Calculated properties

Compound & Space group & Functional & Shear modulus [GPa] & Young's modulus [GPa] & expt. \\
\hline
ordered CdTe$_{0.875}$Se$_{0.125}$ & F$\bar{4}$3m & r2SCAN+rVV10 & 14 & 37 & - \\
LaMn$_{2}$N$_{2}$ & P$\bar{3}$m1 & r2SCAN & 80 & 200 & - \\
Sc$_{3}$Ni$_{5}$Cu$_{7}$Cd$_{3}$ & P3m1 & r2SCAN & 62 & 163 & - \\
NaOsO$_{3}$ & R$\bar{3}$ & r2SCAN & 35 & 93 & - \\
SrFe$_{2}$O$_{4}$ & P2$_{1}$ & r2SCAN+U & 31 & 80 & - \\
Sn$_{2}$MoO$_{6}$ & Cc & r2SCAN+U & 99 & 258 & - \\
cesium metaborate & I4/mcm & r2SCAN & 10 & 25 & - \\
manganese disulfide & Pa$\bar{3}$ & LDA & 107 & 268 & - \\
Ti$_{3}$VN$_{4}$ & P6$_{3}$/mmc & r2SCAN & 178 & 438 & - \\
Cd3ZnTe4 & P-43m & r2SCAN+rVV10 & 16 & 42 & - \\
ordered Sr$_{0.5}$Ca$_{0.5}$S & I4$_{1}$/amd & r2SCAN & 38 & 94 & - \\
MnBe$_{3}$ & I4/mmm & r2SCAN & 134 & 316 & - \\
TiV$_{3}$Pd$_{8}$ & Pmmm & r2SCAN & 69 & 183 & - \\
Al2O3 & Cc & r2SCAN & 48 & 124 & Al2O3 (phase not stated): shear modulus 165 GPa (ceramic), Young's modulus 380 GPa (fibre) \\
ferric oxyhydroxide & R3m & r2SCAN+U & 41 & 109 & - \\
Na2MnN2 & Ibam & PBEsol & 34 & 89 & - \\